r2SCAN run on Pt₆AgZn₁₀ (P3̄1m) finished: permittivity at 633 nm (ε1) = -14, permittivity at 633 nm (ε2) = 9.2
r2SCAN run on Mn₂FeCuN (P4/mmm) finished: permittivity at 633 nm (ε1) = 3.3, permittivity at 633 nm (ε2) = 16
r2SCAN run on La3Pt4 (R-3) finished: permittivity at 633 nm (ε1) = 3.3, permittivity at 633 nm (ε2) = 22
r2SCAN run on Sr₃Zn₃Si₂ (Cmcm) finished: permittivity at 633 nm (ε1) = 1.6, permittivity at 633 nm (ε2) = 17